## BaSr2La4O9 (space group R3)
r2SCAN meta-GGA results
calculated band-gap energy: 3.5 eV

## Ag2SiTe3 (space group Cc)
HISS+SOC results
calculated band-gap energy: 1.1 eV

## CaNiSi₃ (space group I4mm, #107), (100) slab, slab thickness = 8.1 Å
HSE06 hybrid DFT results
calculated band-gap energy: 0.0 eV

## ZnNbF6 (space group P312), (11-20) surface, 10.0 Å film
HSEsol results
calculated band-gap energy: 0.0 eV

## Sr₄BiBr₅ (space group C2/m, #12)
DFT-LDA results
calculated band-gap energy: 1.0 eV

## Cs2CaI4 (space group I4/mmm)
optPBE-vdW results
calculated band-gap energy: 3.7 eV

## Hf₂TiS₅Se (space group Cm, #8), nanosheet, thickness of 2 layers
rVV10 results
calculated band-gap energy: 0.5 eV

## Cd2STe (space group Pmn21)
HSEsol results
calculated band-gap energy: 1.1 eV